Relaxed structures from a DFT study of Cu on Al's site at the Al core of the 30° Shockley partial in AlAs (F-43m)

They can include metastable forms and reference structures, such as a clean host or a free molecule. Learned potentials proposed many of the starting structures, and made any amorphous part.

The host after the guest has left (288 Al and 288 As atoms), relaxed in r2SCAN:
576
Lattice="21.4726 -19.6914 0.9582 20.3661 19.6914 -0.876 0 0 16.0645" pbc="T T T"
As 12.512 9.411 -0.375
Al 14.845 10.225 -0.259
Al 28.774 10.256 -0.309
As 17.216 6.141 -0.206
As 24.187 6.14 -0.165
Al 19.537 6.954 -0.169
Al 26.491 6.97 -0.212
As 19.516 9.414 -0.187
As 26.469 9.418 -0.225
Al 21.836 10.234 -0.177
As 14.872 12.697 -0.24
Al 17.208 13.508 -0.161
Al 24.161 13.518 -0.171
As 21.946 2.86 -0.085
Al 17.275 3.68 -0.138
Al 24.245 3.686 -0.098
As 21.842 12.691 -0.146
As 17.266 15.971 -0.08
As 24.193 15.974 -0.096
Al 15.186 0.4 0.027
Al 22.078 0.405 0.037
Al 19.604 16.806 -0.049
As 12.925 -0.439 0.061
Al 12.98 -2.894 0.259
Al 26.89 -2.876 0.25
As 29.336 -6.963 0.393
As 31.688 -3.62 0.405
Al 10.744 -6.248 0.465
Al 31.665 -6.114 0.487
As 10.738 -3.84 0.472
As 8.409 -7.001 0.601
Al 6.141 -2.87 0.732
Al 34.042 -2.827 0.813
As 6.212 -0.408 0.912
Al 3.957 0.427 0.961
As 41.228 -0.419 1.053
Al 38.942 0.42 1.102
As 34.174 -0.366 1.165
As 4.237 2.882 1.209
Al 6.61 3.663 1.291
As 6.656 6.136 1.38
Al 34.541 3.771 1.474
As 34.589 6.209 1.511
Al 9.003 6.919 1.549
As 32.233 3.031 1.649
Al 11.344 10.249 1.611
As 11.43 2.807 1.657
As 13.704 6.13 1.706
Al 29.945 7.035 1.677
As 29.94 9.468 1.684
Al 13.749 3.661 1.778
As 20.709 6.138 1.847
As 27.659 6.157 1.788
Al 16.032 6.948 1.787
Al 23.021 6.958 1.843
As 16.021 9.414 1.76
As 22.995 9.412 1.828
Al 18.348 10.229 1.817
Al 25.308 10.235 1.792
As 18.365 12.691 1.847
As 25.303 12.684 1.823
As 18.462 2.864 1.891
As 25.414 2.863 1.915
Al 20.772 3.681 1.912
Al 27.704 3.704 1.865
Al 20.692 13.514 1.87
As 20.739 15.974 1.949
Al 23.067 16.811 1.934
As 9.534 -0.598 2.024
As 30.072 -0.434 1.982
Al 11.716 0.369 2.032
Al 18.617 0.41 2.043
As 16.326 -0.414 2.068
As 23.25 -0.422 2.06
Al 25.541 0.409 2.05
As 18.749 -16.813 2.194
Al 21.074 -15.982 2.164
As 21.142 -13.522 2.243
As 21.079 -3.69 2.183
Al 16.433 -2.868 2.196
Al 23.39 -2.877 2.194
Al 16.534 -12.675 2.303
Al 23.471 -12.706 2.257
As 16.534 -10.226 2.328
As 23.49 -10.245 2.284
Al 18.849 -9.413 2.283
Al 25.819 -9.439 2.332
As 18.824 -6.959 2.265
As 25.808 -6.974 2.303
Al 14.184 -6.151 2.335
Al 21.138 -6.146 2.252
As 14.14 -3.7 2.274
As 28.09 -3.698 2.289
Al 30.406 -2.848 2.334
Al 32.199 0.679 2.304
Al 28.134 -6.162 2.376
As 30.495 -10.286 2.469
Al 11.9 -9.439 2.455
As 11.891 -7.007 2.475
As 32.838 -6.955 2.522
Al 9.564 -2.961 2.459
Al 7.249 -6.187 2.628
Al 35.181 -6.167 2.717
As 7.255 -3.75 2.701
As 35.238 -3.698 2.795
Al 37.594 -2.887 2.894
Al 7.518 0.384 2.907
As 2.819 -0.416 2.96
Al 0.541 0.423 3.008
As 37.798 -0.429 3.091
Al 35.51 0.389 3.162
As 7.804 2.829 3.301
As 35.664 2.862 3.427
Al 33.434 7.021 3.537
Al 10.182 3.579 3.601
As 10.178 6.073 3.586
As 12.513 9.411 3.641
Al 31.136 3.845 3.692
As 31.106 6.27 3.672
Al 12.506 6.928 3.691
Al 28.779 10.264 3.711
As 14.954 2.855 3.823
As 17.214 6.138 3.81
Al 19.535 6.954 3.847
Al 26.496 6.975 3.8
As 19.515 9.414 3.829
As 26.472 9.424 3.791
Al 14.846 10.225 3.757
Al 21.836 10.235 3.839
As 14.871 12.695 3.775
Al 24.165 13.521 3.846
As 21.949 2.862 3.932
As 28.89 2.869 3.851
Al 17.272 3.677 3.879
Al 24.249 3.687 3.915
As 24.191 6.142 3.851
As 21.845 12.694 3.87
Al 17.206 13.507 3.857
As 17.262 15.97 3.942
As 24.205 15.978 3.921
Al 28.992 0.398 4.026
Al 19.6 16.805 3.971
As 12.836 -0.432 4.104
As 19.797 -0.414 4.06
As 26.7 -0.421 4.081
Al 15.128 0.4 4.052
Al 22.09 0.407 4.057
As 22.217 -16.808 4.162
Al 17.605 -15.981 4.217
Al 24.559 -15.985 4.179
As 17.606 -3.689 4.206
As 24.575 -3.697 4.222
Al 19.908 -2.869 4.181
As 17.673 -13.521 4.292
As 24.628 -13.522 4.265
Al 19.992 -12.698 4.259
Al 26.968 -12.72 4.336
As 20.005 -10.239 4.288
Al 15.378 -9.41 4.346
Al 22.326 -9.425 4.288
As 15.355 -6.963 4.333
As 22.308 -6.965 4.268
Al 24.63 -6.157 4.297
Al 17.661 -6.141 4.273
Al 12.963 -2.884 4.277
Al 26.89 -2.873 4.263
As 13.071 -10.238 4.439
As 26.996 -10.248 4.351
As 29.343 -6.955 4.404
As 31.702 -3.594 4.395
Al 29.331 -9.44 4.454
Al 10.718 -6.173 4.484
Al 31.669 -6.094 4.494
As 10.683 -3.731 4.49
As 8.405 -6.988 4.62
Al 6.164 -2.883 4.746
Al 34.082 -2.864 4.805
As 6.307 -0.421 4.897
Al 32.285 0.679 4.905
Al 4.022 0.418 4.964
As 41.22 -0.421 5.082
Al 38.94 0.42 5.127
As 34.421 -0.445 5.203
As 4.249 2.878 5.221
Al 6.615 3.666 5.299
As 6.659 6.138 5.391
Al 34.577 3.778 5.454
As 34.603 6.215 5.519
Al 9.005 6.919 5.563
Al 11.344 10.251 5.624
As 11.411 2.802 5.676
As 32.291 3.009 5.665
As 13.699 6.123 5.724
Al 29.947 7.036 5.694
As 29.941 9.469 5.707
Al 13.739 3.652 5.798
Al 27.71 3.703 5.837
As 27.661 6.157 5.8
Al 16.028 6.945 5.803
As 16.019 9.411 5.777
As 22.994 9.413 5.844
Al 18.347 10.227 5.834
Al 25.307 10.234 5.808
As 25.302 12.683 5.841
As 18.464 2.865 5.906
As 25.419 2.864 5.928
Al 20.772 3.683 5.926
As 20.709 6.139 5.863
Al 23.021 6.959 5.856
As 18.366 12.69 5.864
Al 20.692 13.514 5.886
Al 23.068 16.814 5.948
As 30.302 -0.356 6.031
Al 18.622 0.411 6.047
As 20.741 15.974 5.965
As 16.335 -0.416 6.059
As 23.256 -0.419 6.087
Al 11.641 0.368 6.101
Al 25.549 0.411 6.069
As 18.749 -16.811 6.206
Al 21.074 -15.98 6.179
As 21.082 -3.687 6.203
Al 16.433 -2.87 6.205
Al 23.394 -2.875 6.211
As 21.144 -13.519 6.259
Al 16.545 -12.669 6.313
Al 23.472 -12.7 6.273
As 16.539 -10.221 6.345
As 23.495 -10.237 6.299
Al 18.853 -9.409 6.3
Al 25.825 -9.43 6.348
As 18.827 -6.956 6.284
As 25.821 -6.962 6.318
Al 14.186 -6.153 6.344
Al 21.141 -6.144 6.269
As 14.14 -3.704 6.278
As 28.124 -3.672 6.295
Al 30.445 -2.805 6.329
Al 28.149 -6.143 6.386
As 30.495 -10.285 6.484
Al 11.9 -9.439 6.454
As 11.891 -7.007 6.459
As 32.836 -6.952 6.532
Al 9.559 -2.97 6.563
Al 7.247 -6.189 6.652
Al 35.182 -6.181 6.738
As 7.248 -3.753 6.733
As 35.239 -3.713 6.82
Al 37.593 -2.89 6.918
As 9.584 -0.589 6.904
As 2.834 -0.412 6.954
Al 0.552 0.423 7.015
Al 7.417 0.403 6.971
As 37.808 -0.43 7.139
Al 35.551 0.453 7.179
As 7.783 2.843 7.32
As 35.686 2.9 7.438
Al 33.44 7.023 7.54
Al 10.172 3.576 7.624
As 10.174 6.072 7.603
Al 31.114 3.799 7.652
As 31.122 6.231 7.679
Al 12.503 6.928 7.707
As 12.511 9.412 7.655
Al 28.774 10.257 7.729
As 14.961 2.855 7.837
As 17.215 6.142 7.826
Al 26.492 6.97 7.81
As 19.515 9.415 7.846
As 26.469 9.418 7.806
Al 14.846 10.221 7.776
As 14.873 12.691 7.797
As 21.948 2.861 7.947
As 28.865 2.897 7.862
Al 17.273 3.682 7.893
Al 24.248 3.688 7.924
As 24.188 6.141 7.866
Al 19.535 6.956 7.862
Al 21.835 10.235 7.854
As 21.842 12.692 7.887
Al 17.209 13.504 7.875
Al 24.16 13.519 7.862
As 24.192 15.974 7.938
Al 29.045 0.455 7.979
As 17.267 15.969 7.961
Al 19.606 16.805 7.99
As 12.923 -0.439 8.093
As 19.784 -0.412 8.079
As 26.762 -0.414 8.082
Al 15.183 0.4 8.059
Al 22.082 0.407 8.074
As 22.22 -16.807 8.176
Al 17.634 -15.968 8.234
Al 24.562 -15.986 8.192
As 17.6 -3.686 8.223
As 24.591 -3.688 8.236
Al 19.904 -2.867 8.197
As 17.681 -13.512 8.308
As 24.629 -13.522 8.278
Al 20 -12.692 8.276
As 20.011 -10.234 8.304
Al 22.332 -9.419 8.305
As 22.317 -6.959 8.283
Al 17.657 -6.14 8.29
Al 24.639 -6.15 8.311
Al 12.979 -2.894 8.291
Al 26.912 -2.872 8.268
Al 26.97 -12.725 8.351
As 26.996 -10.251 8.367
Al 15.374 -9.409 8.36
As 15.348 -6.961 8.35
As 29.339 -6.958 8.419
As 31.686 -3.611 8.409
As 13.062 -10.23 8.453
Al 29.33 -9.442 8.469
Al 10.744 -6.247 8.499
Al 31.667 -6.111 8.51
As 10.737 -3.84 8.505
As 8.408 -7 8.638
Al 6.14 -2.869 8.766
Al 34.05 -2.901 8.812
As 6.211 -0.407 8.947
Al 3.956 0.428 8.998
As 34.32 -0.429 9.137
As 41.241 -0.422 9.104
Al 38.961 0.422 9.154
As 4.236 2.883 9.243
Al 6.609 3.663 9.324
As 6.655 6.136 9.412
Al 34.606 3.788 9.467
As 34.597 6.219 9.531
Al 32.256 0.673 9.557
Al 9.003 6.919 9.581
Al 11.344 10.247 9.642
As 11.43 2.807 9.689
As 32.279 3.047 9.679
As 13.704 6.131 9.738
Al 29.953 7.018 9.701
As 29.945 9.455 9.719
Al 13.748 3.662 9.81
As 27.66 6.162 9.816
Al 16.031 6.948 9.821
As 16.02 9.414 9.796
Al 25.306 10.235 9.822
As 18.46 2.865 9.922
As 25.413 2.864 9.941
Al 20.769 3.683 9.94
Al 27.693 3.715 9.862
As 20.707 6.139 9.878
Al 23.018 6.959 9.872
As 22.993 9.413 9.859
Al 18.348 10.228 9.852
As 18.366 12.69 9.883
As 25.303 12.684 9.855
Al 20.692 13.512 9.905
As 20.741 15.972 9.987
Al 23.068 16.811 9.969
As 9.535 -0.598 10.056
As 16.323 -0.415 10.099
As 23.273 -0.418 10.09
As 30.193 -0.407 10.086
Al 11.716 0.37 10.064
Al 18.612 0.41 10.073
Al 25.57 0.412 10.068
As 18.757 -16.809 10.229
Al 21.083 -15.979 10.199
As 21.087 -3.686 10.215
Al 16.431 -2.869 10.227
Al 23.399 -2.873 10.224
As 21.146 -13.519 10.276
Al 16.547 -12.67 10.329
Al 23.475 -12.702 10.29
As 23.495 -10.239 10.316
Al 18.854 -9.409 10.314
As 18.828 -6.956 10.297
As 25.819 -6.964 10.335
Al 21.143 -6.143 10.283
As 14.139 -3.702 10.306
As 28.116 -3.68 10.317
As 16.538 -10.223 10.358
Al 25.825 -9.432 10.364
Al 14.183 -6.152 10.366
Al 28.147 -6.154 10.405
Al 30.449 -2.874 10.37
As 30.494 -10.285 10.501
Al 11.901 -9.443 10.485
As 11.89 -7.01 10.507
Al 9.564 -2.961 10.491
As 32.835 -6.955 10.551
Al 7.248 -6.185 10.661
As 7.255 -3.749 10.734
Al 35.179 -6.176 10.754
As 35.226 -3.699 10.835
Al 37.586 -2.893 10.93
Al 7.519 0.384 10.939
As 2.82 -0.416 11
As 37.755 -0.425 11.133
Al 0.543 0.423 11.054
Al 35.495 0.468 11.185
As 7.804 2.83 11.334
As 35.673 2.907 11.462
Al 10.182 3.58 11.633
As 10.178 6.074 11.618
Al 33.444 7.011 11.565
Al 31.085 3.805 11.712
As 31.12 6.23 11.699
Al 12.506 6.928 11.723
As 12.512 9.412 11.673
Al 28.779 10.261 11.739
As 17.214 6.137 11.843
Al 26.49 6.978 11.828
As 26.471 9.425 11.821
Al 14.844 10.228 11.792
As 14.867 12.701 11.815
As 14.953 2.855 11.855
As 28.843 2.898 11.885
Al 17.271 3.676 11.911
Al 24.241 3.691 11.939
As 24.187 6.144 11.88
Al 19.534 6.953 11.88
As 19.516 9.413 11.862
Al 21.836 10.234 11.871
As 21.847 12.692 11.903
Al 17.204 13.508 11.891
Al 24.166 13.519 11.878
As 21.945 2.862 11.959
As 17.256 15.974 11.977
As 24.208 15.977 11.953
Al 19.596 16.805 12.005
As 12.835 -0.433 12.136
As 19.794 -0.415 12.086
As 26.729 -0.422 12.106
Al 15.126 0.4 12.084
Al 22.087 0.407 12.076
Al 28.994 0.463 12.066
As 22.218 -16.808 12.2
Al 24.56 -15.985 12.214
As 17.606 -3.691 12.237
Al 19.908 -2.87 12.21
Al 17.633 -15.968 12.253
As 17.675 -13.512 12.326
As 24.627 -13.522 12.299
Al 19.997 -12.693 12.292
As 20.007 -10.235 12.32
Al 22.329 -9.421 12.32
As 22.312 -6.961 12.3
Al 24.635 -6.154 12.329
Al 17.66 -6.143 12.305
As 24.585 -3.692 12.254
Al 12.963 -2.885 12.309
Al 26.904 -2.88 12.295
Al 26.968 -12.722 12.368
As 26.993 -10.25 12.384
Al 15.377 -9.414 12.377
As 15.353 -6.967 12.365
As 29.336 -6.961 12.439
As 31.684 -3.623 12.447
As 13.069 -10.247 12.47
Al 29.329 -9.446 12.487
Al 10.718 -6.175 12.515
Al 31.666 -6.124 12.534
As 10.683 -3.733 12.522
As 8.405 -6.991 12.65
Al 6.166 -2.882 12.779
Al 34.045 -2.894 12.842
As 6.312 -0.42 12.93
Al 4.027 0.418 12.999
As 41.192 -0.419 13.117
As 34.29 -0.417 13.164
Al 38.906 0.424 13.173
As 4.251 2.878 13.255
Al 6.617 3.666 13.331
As 6.659 6.137 13.423
Al 34.596 3.785 13.51
As 34.593 6.216 13.56
Al 9.006 6.918 13.596
Al 32.241 0.674 13.706
As 11.412 2.802 13.708
As 32.266 3.052 13.717
Al 29.946 7.026 13.723
As 29.942 9.46 13.73
Al 11.344 10.247 13.66
Al 13.74 3.652 13.831
As 13.7 6.123 13.756
As 27.653 6.167 13.831
Al 16.028 6.945 13.836
As 16.019 9.411 13.809
Al 25.307 10.233 13.84
As 18.464 2.864 13.938
Al 27.676 3.721 13.896
As 20.709 6.138 13.895
Al 23.021 6.957 13.89
As 22.994 9.411 13.876
Al 18.348 10.227 13.866
As 18.366 12.69 13.895
As 25.303 12.681 13.873
Al 20.693 13.513 13.917
As 25.399 2.864 13.955
Al 20.773 3.681 13.958
As 20.743 15.973 13.995
Al 23.07 16.813 13.978
As 16.335 -0.417 14.09
As 23.242 -0.423 14.102
As 30.165 -0.418 14.112
Al 11.643 0.368 14.134
Al 18.622 0.409 14.076
Al 25.528 0.411 14.087
As 18.743 -16.811 14.249
Al 21.073 -15.98 14.216
As 21.08 -3.69 14.232
Al 16.432 -2.871 14.236
Al 23.39 -2.877 14.241
As 21.14 -13.52 14.293
Al 23.47 -12.702 14.307
As 23.491 -10.24 14.332
Al 18.85 -9.412 14.333
As 18.824 -6.959 14.315
Al 21.139 -6.146 14.301
As 14.14 -3.706 14.31
As 28.107 -3.685 14.341
Al 16.543 -12.672 14.351
As 16.535 -10.224 14.378
Al 25.822 -9.435 14.382
As 25.815 -6.968 14.352
Al 14.185 -6.155 14.376
Al 28.143 -6.158 14.427
Al 30.439 -2.881 14.409
As 30.495 -10.287 14.517
Al 11.9 -9.444 14.487
As 11.89 -7.011 14.49
As 32.835 -6.957 14.573
Al 9.56 -2.97 14.595
Al 7.248 -6.19 14.682
Al 35.174 -6.162 14.775
As 7.249 -3.754 14.765
As 35.215 -3.684 14.867
As 9.586 -0.59 14.936
Al 37.576 -2.886 14.95
As 2.832 -0.412 14.981
Al 0.549 0.422 15.041
Al 7.421 0.404 15.004
As 37.72 -0.419 15.161
Al 35.44 0.455 15.279
As 7.785 2.843 15.353
As 35.659 2.901 15.498
As 10.175 6.072 15.636
Al 33.432 7.02 15.593
Al 10.174 3.576 15.657
As 31.107 6.241 15.714
Al 12.504 6.928 15.74
Al 31.076 3.813 15.758
As 14.962 2.854 15.87
As 28.831 2.895 15.895
As 19.781 -0.414 16.108
As 26.682 -0.423 16.105
Al 28.944 0.452 16.072
As 22.22 -16.809 16.209
Al 24.562 -15.987 16.224
Al 19.902 -2.869 16.228
Al 17.615 -15.973 16.275
As 17.671 -13.516 16.346
As 24.627 -13.524 16.311
Al 19.992 -12.697 16.31
As 20.005 -10.239 16.337
Al 22.326 -9.425 16.338
As 22.308 -6.966 16.316
Al 24.63 -6.158 16.346
Al 17.655 -6.141 16.322
As 17.598 -3.688 16.255
As 24.575 -3.697 16.269
Al 26.97 -12.727 16.383
As 26.994 -10.255 16.4
Al 15.371 -9.411 16.396
As 15.346 -6.963 16.383
As 13.059 -10.233 16.488
Al 29.328 -9.446 16.503
